First-principles data

α-cristobalite SiO2(101) with 4.9 single silanols per nm², band of the bend of OH bonded to Hf (mixed with the torsion of OH bonded to Si; the higher in wavenumber of 2 such; one mode per cell) at the reacting site after the step O-Hf(C5H5)(OH)2* + H2O → O-Hf(OH)3* + CpH (earlier: HfCp(NMe2)3 binds at O-H and loses NMe2 as HNMe2, then H2O replaces the grafted group's NMe2 with OH, releasing HNMe2 (twice)), 1.6 nm² cell
functional: GGA-PBEsol
remark: not checked against measurements; the product may have lower forms; less sure, as it couples to atoms that were held
IR intensity per cell with the field normal to the surface: 0.6 km/mol